Computed values

With CCSD(T)//ωB97X-D3(BJ), we obtain for gaseous BCl(OtBu) (name: (tert-butoxo)chloroboron) (remark: not checked against measurements) an ionization energy without geometry relaxation of 7.86 eV, an adiabatic ionization potential of 6.10 eV, an electron affinity (vertical) of 0.37 eV, an adiabatic EA with the anion optimized to a complex of weakly interacting fragments of 1.34 eV and a VDE of the anionic complex of weakly interacting fragments of 4.39 eV.